DFT results

| Compound | System | Functional | Remark | First VDE of the corresponding monoanion [eV] |
|---|---|---|---|---|
| gaseous Si2H5Cl | name: chlorodisilane | PBE0-D3(BJ)//ωB97X-D3(BJ) | not checked against measurements | 1.80 |